Computed values

Task: estimate the r²SCAN+rVV10 result for BiSc$_2$F$_3$ (Cmcm, no. 63).
Answer: density 5.15 g/cm3, E$_{compound}$ − E$_{competing}$ phases 150 meV atom⁻¹, atomization energy per atom 5.26 eV/atom and DOS at E$_F$ 0.18 per eV per atom

Task: estimate the r²SCAN+rVV10 result for ScMg$_3$TiSb$_4$ (C2, no. 5).
Answer: density 4.59 g/cm3, E$_{compound}$ − E$_{competing}$ phases 71 meV atom⁻¹, atomization energy per atom 3.44 eV/atom and DOS at E$_F$ 0.20 per eV per atom

Task: estimate the r²SCAN result for Mg$_2$O (P$\bar{6}$m2, no. 187).
Answer: density 2.66 g/cm3, E$_{compound}$ − E$_{competing}$ phases 260 meV atom⁻¹, atomization energy per atom 3.81 eV/atom and DOS at E$_F$ 0.18 per eV per atom

Task: estimate the r²SCAN result for SrSnNbN3 (Pbcn).
Answer: density 5.76 g/cm3, E$_{compound}$ − E$_{competing}$ phases -6 meV atom⁻¹ and atomization energy per atom 5.20 eV/atom